Simulation summary

At the PBEsol+DMFT level, the neutral point defect V_Fe (next to 8 Co) in Fe₃Co₄ (R3̄m, no. 166) (calculated in a cell of 28 atoms) shows a largest persistent d-electron local moment in the paramagnet of 2.247 μB and a largest unscreened (instantaneous) d-shell local moment of 2.588 μB.
According to PBEsol+DMFT, a BaIrRhCu(112̄0) slab (R3m, no. 160) (slab thickness = 4.3 Å) has a largest persistent d-electron local moment in the paramagnet of 0.294 μB, a largest unscreened (instantaneous) d-shell local moment of 1.186 μB and a QP mass enhancement of 1.175.
At the PBEsol+DMFT level, a WVO₄(010) slab (Pmn2₁, no. 31) (slab thickness = 9.4 Å) shows a largest persistent d-electron local moment in the paramagnet of 2.706 μB and a largest unscreened (instantaneous) d-shell local moment of 2.886 μB.
At the PBEsol+DMFT level, the neutral point defect V_F in NbGaF₆ (P312, no. 149) (calculated in a cell of 24 atoms) shows a largest persistent d-electron local moment in the paramagnet of 0.938 μB and a largest unscreened (instantaneous) d-shell local moment of 1.392 μB.
At the PBEsol+DMFT level, an IrRhZn₄Si₂(112̄0) slab (P6̄m2, no. 187) (slab thickness = 4.0 Å) shows a largest persistent d-electron local moment in the paramagnet of 0.040 μB, a largest unscreened (instantaneous) d-shell local moment of 1.064 μB and a QP mass enhancement of 1.014.
At the PBEsol+DMFT level, the (11-20) surface of MgTiN2 (R-3m) (7.5 Å film) shows a largest persistent d-electron local moment in the paramagnet of 0.065 μB and a largest unscreened (instantaneous) d-shell local moment of 1.376 μB.
According to PBEsol+DMFT, the (100) surface of PrMnGe (P4/nmm) (4.0 Å film) has a largest persistent d-electron local moment in the paramagnet of 3.053 μB and a largest unscreened (instantaneous) d-shell local moment of 3.323 μB.
According to PBEsol+DMFT, the point defect Cr_Sn (site 2 of 3) in Sn₃GeS₃Se₅ (P3m1, no. 156) (site fraction 1/12) has a largest persistent d-electron local moment in the paramagnet of 3.166 μB and a largest unscreened (instantaneous) d-shell local moment of 3.397 μB.
According to PBEsol+DMFT, delafossite PdCoO₂ (R3̄m, no. 166) has a largest persistent d-electron local moment in the paramagnet of 0.095 μB and a largest unscreened (instantaneous) d-shell local moment of 1.031 μB.
At the PBEsol+DMFT level, a neutral Al vacancy (7-fold site) in CaFe2Al3 (Cmcm) (24-atom cell) shows a largest persistent d-electron local moment in the paramagnet of 1.663 μB and a largest unscreened (instantaneous) d-shell local moment of 2.239 μB.
At the PBEsol+DMFT level, a free-standing 2D crystal of MnCoTe₂ (P4̄m2, no. 115) (thickness of 3 layers) shows a largest persistent d-electron local moment in the paramagnet of 3.124 μB and a largest unscreened (instantaneous) d-shell local moment of 3.390 μB.
According to PBEsol+DMFT, a film with its surfaces parallel to the (110) planes of TiRh₂Al₃ (thickness ≈ 8 Å, indices referred to the ordered cell) has a largest persistent d-electron local moment in the paramagnet of 0.565 μB, a largest unscreened (instantaneous) d-shell local moment of 1.737 μB and a QP mass enhancement of 1.266.
At the PBEsol+DMFT level, HfNi2As2 (P-3m1) shows a largest persistent d-electron local moment in the paramagnet of 0.067 μB and a largest unscreened (instantaneous) d-shell local moment of 0.992 μB.
According to PBEsol+DMFT, La₃Ni₂N₃P₂ (I4/mmm, no. 139) has a largest persistent d-electron local moment in the paramagnet of 0.019 μB, a largest unscreened (instantaneous) d-shell local moment of 0.782 μB and a QP mass enhancement of 1.026.
At the PBEsol+DMFT level, TiIrCoSi (F4̄3m, no. 216) (remark: not the ground state) shows a largest persistent d-electron local moment in the paramagnet of 1.342 μB and a largest unscreened (instantaneous) d-shell local moment of 1.685 μB.
At the PBEsol+DMFT level, B2 CoFe shows a largest persistent d-electron local moment in the paramagnet of 2.410 μB and a largest unscreened (instantaneous) d-shell local moment of 2.678 μB.
At the PBEsol+DMFT level, Pd₄NiCuSn₂ (Pmmm, no. 47) shows a largest persistent d-electron local moment in the paramagnet of 0.063 μB and a largest unscreened (instantaneous) d-shell local moment of 0.978 μB.
According to PBEsol+DMFT, Ni₅InTe (P4/mmm, no. 123) has a largest persistent d-electron local moment in the paramagnet of 0.091 μB and a largest unscreened (instantaneous) d-shell local moment of 0.995 μB.
At the PBEsol+DMFT level, a (100)-oriented surface of Gd₂CuO₄ (gadolinium copper oxide) (I4/mmm, no. 139) (slab thickness = 3.9 Å) shows a largest persistent d-electron local moment in the paramagnet of 0.079 μB, a largest unscreened (instantaneous) d-shell local moment of 0.626 μB and a QP mass enhancement of 1.146.
According to PBEsol+DMFT, Mo3WO6 (R3) has a largest persistent d-electron local moment in the paramagnet of 0.064 μB, a largest unscreened (instantaneous) d-shell local moment of 1.628 μB and a QP mass enhancement of 1.100.
At the PBEsol+DMFT level, a MnPd₄Al₅(110) slab (P4/mmm, no. 123) (slab thickness = 8.5 Å) shows a largest persistent d-electron local moment in the paramagnet of 2.982 μB and a largest unscreened (instantaneous) d-shell local moment of 3.232 μB.
At the PBEsol+DMFT level, Pd substituting for Al in double perovskite Sr2AlTaO6 (Fm-3m) (1 in 4) shows a largest persistent d-electron local moment in the paramagnet of 0.531 μB and a largest unscreened (instantaneous) d-shell local moment of 1.208 μB.
At the PBEsol+DMFT level, the (10-10) surface of Cs2SrMnBr6 (P-3m1) (20.0 Å film) shows a largest persistent d-electron local moment in the paramagnet of 4.877 μB and a largest unscreened (instantaneous) d-shell local moment of 4.889 μB.
At the PBEsol+DMFT level, the neutral point defect Kᵢ in K₂NaMnCl₆ (I4/m, no. 87) (calculated in a cell of 30 atoms) shows a largest persistent d-electron local moment in the paramagnet of 4.818 μB and a largest unscreened (instantaneous) d-shell local moment of 4.835 μB.